## ScF3(100) surface at its five-coordinated site, ligand transfer F* + HCl → Cl* + HF, which hands Cl to a top Sc atom (originally bonded to 5 F), 1.62 nm^2 surface supercell
ωB97M-V//r2SCAN+rVV10 results
remark: not checked against measurements
energy of the most strongly bound state found relative to the separated reactants: -1.36 eV
reaction energy from the most stable bound state found to the separated products: 1.34 eV

## α-cristobalite SiO2(101) surface with 4.9 single silanols/nm², etch step (*O)SiF2(CH3) + HF(g) + H2O(g) → *OH + H2O(g) + SiF3(CH3)(g) (HF breaking the last Si-O back bond, with H2O as the proton's relay), supercell cross-section 1.63 nm²
HSE06-D3(BJ)//r2SCAN+rVV10 with a CCSD(T) cluster correction results
remark: r2SCAN+rVV10 missed its lab check on barriers
E_a (from the adsorbed state): 1.01 eV
ΔE‡ measured from the separated reactants: -0.23 eV
E(TS) − E(adsorbed products): 0.70 eV
overall energy barrier (largest increase from any state to a subsequent one, including desorption): 1.30 eV

## β-Si3N4(0001) with 6.0 NH2 and 6.0 NH per nm², band of the umbrella of CH3 bonded to C (one mode per cell) at the reacting site after the step N-H* + Si(nPr)(OMe)3 → N-Si(nPr)(OMe)2* + MeOH, 1.5 nm² cell
GGA-PBEsol results
remark: not checked against measurements; the product may have lower forms
surface-normal component of the infrared intensity per cell: 2.3 km/mol

## bare NiAl(110), ordered monolayer of the carboxylic acid C19H38O2 (R-COOH → RCOO* + ½ H2, R = octadecyl), 3.46 molecules per nm², 2 per cell
rev-vdW-DF2 results
remark: this kind of calculation missed its lab check
d_SAM (top uncoated-surface atom to top adsorbate atom, excl. H): 17.0 Å

## HfZrO4 in Pc, La on Zr's site next to Si on Hf's site, polar orthorhombic phase, Hf and Zr in alternate (001) planes, charge -1, C1 symmetry, local vibrational mode: the 3rd highest of 3
HSE06 at r2SCAN's lattice results
remark: its lab check passed, but had no case like this; may lie within the host's longitudinal optical band
harmonic vibrational frequency: 811 cm⁻¹

## reaction Ru(acac)2* → Ru(acac)* + acac* on Al-terminated RuAl(100) precovered with 7.4 Al per nm², 1.61 nm² cell, acac: acetylacetonate
r2SCAN+rVV10//rev-vdW-DF2 results
remark: the same calculation in rev-vdW-DF2 missed its lab check on clean surfaces' barriers; the surface itself rearranges
activation energy of the reverse reaction from the separately adsorbed products: 1.44 eV

## O3 on CO-precovered Ir(111) (7.8 CO/nm²), cell cross-section 1.03 nm^2
RPBE//rev-vdW-DF2 results
remark: the same calculation in rev-vdW-DF2 missed its lab check on clean surfaces; the layer rearranges into a higher form than its reference, and a lower one may exist; an adsorbed state may be short-lived; it may split as it lands
adsorbate binding energy (negative = attractive): -0.96 eV
adsorption energy penalty vs. the clean surface (positive = weaker binding): 0.78 eV

## periclase (MgO), Mn replacing Mg (MnMg), spin-polarized, total moment 4 μB at charge state +1 and 5 μB at charge state 0
r²SCAN results
remark: such values missed their lab check
reorganization energy in charge state +1, from the optimized geometry of charge state 0: 1.45 eV
Huang–Rhys factor for lattice relaxation after the charge-state change 0 → +1, evaluated in charge state +1: 21
effective harmonic phonon energy of the q = +1 potential energy curve in the +1/0 configuration coordinate diagram: 63 meV
reorganization energy in charge state 0, from the optimized geometry of charge state +1: 1.66 eV
Huang–Rhys factor for lattice relaxation after the charge-state change +1 → 0, evaluated in charge state 0: 24
effective harmonic phonon energy of the q = 0 potential energy curve in the +1/0 configuration coordinate diagram: 64 meV